DFT (PBEsol) predicts that Er3InN (space group Pm-3m) (wavelength: 555, thickness: 200) has a 555 nm reflectivity contrast between light polarizations of 0 points. DFT (r2SCAN) gives Hf5NbN6 (space group C2/m) a 555 nm reflectivity contrast between light polarizations of 5 points. DFT (r2SCAN) predicts that Sr₄Ir₃C₅ (space group C2/m, #12) has a 555 nm reflectivity contrast between light polarizations of 14 points. DFT (r2SCAN) gives ThSiTe (space group I4/mmm) a 555 nm reflectivity contrast between light polarizations of 8 points. DFT (r2SCAN) predicts that NaCl-type DySe has a 555 nm reflectivity contrast between light polarizations of 0 points.